Calculated properties

Calculations on a Mg substitutional on Ta (MgTa) (site 2 of 2) in TaSe3 (P21/m, #11) (1 in 8) with r²SCAN yield a DOS within ~0.4 eV of EF of 0.244 states/eV per atom.

Calculations on a neutral vacant Ti site (VTi) in Ti2Al5 (I4/mmm, #139) (35-atom cell, Ti-rich) with r²SCAN yield a ΔEf of 2.07 eV.

With GGA-PBEsol, we obtain for the (11-20) surface of V2PdAgS4 (P-3m1) (7.8 Å film) a work function of 4.61 eV.

With HISS, we obtain for the (11-20) Sc4Pt2AuAg surface (R-3m, #166) (11.7 Å film) a theoretical E_gap of 0.00 eV.

With r²SCAN, we obtain for neutral Co on the Sc site (CoSc) in ScCoP (P31m, #157) (27-atom cell) a DOS within ~0.4 eV of EF of 0.299 states/eV per atom, a DOS spin polarization near EF of -31.80 %, a total spin moment per cell of 12.95 μ_B and a largest local spin magnetic moment μ_spin of 1.799 μ_B.

Calculations on the (110) L21 MnRh2Al surface (4.2 Å film) with r²SCAN yield a theoretical E_gap of 0.00 eV.

With HSE06, we obtain for a Li substitutional on Ag (LiAg) in Au4Ag (I4/mmm, #139) (1 in 5) a substitution energy of -0.96 eV.

With vdW-DF3-opt2, we obtain for Au2Cu2AlIn3Te8 (C2, #5) a theoretical E_gap of 0.00 eV.

With r²SCAN, we obtain for a neutral vacant Ac site (VAc) in Na2AcYS4 (P2/m, #10) (32-atom cell) an average outward relaxation of the first-neighbor shell around the defect of -0.022 Å and a maximum host-atom displacement of 0.196 Å.

Calculations on a neutral vacant In site (VIn) (site 1 of 4) in In2GaP2As (Cm, #8) (36-atom cell, from the pure elements) with optB88-vdW (remark: doubtful: it includes the strain energy of another functional's geometry) yield a ΔEf of 3.79 eV.

With HSE06, we obtain for a Mn substitutional on Sc (MnSc) in AlB2-type ScB2 (1 in 8) (remark: doubtful) a total spin moment per cell of 3.466 μ_B.

With GGA-PBEsol, we obtain for a neutral Mo vacancy in Nb4MoCN4 (P3m1) (40-atom cell) a DOS within ~0.4 eV of EF of 0.301 states/eV per atom.

Calculations on the (010) Ag2GeS3 surface (Cc, #9) (12.1 Å film) with GGA-PBEsol yield a surface formation energy of 0.36 J m-2.

With HSE06, we obtain for the (001) Ca2MgO3 surface (Immm, #71) (14.6 Å film) a theoretical minimum direct energy gap of 3.114 eV.

Calculations on the (110) MgZrZn2 surface (Fm-3m, #225) (6.9 Å film) with GGA-PBEsol yield a surface formation energy of 1.38 J m-2.

With GGA-PBEsol, we obtain for Mg2CdZn2Se5 (Imm2, #44) a volume per atom of 24.9 Å^3/atom.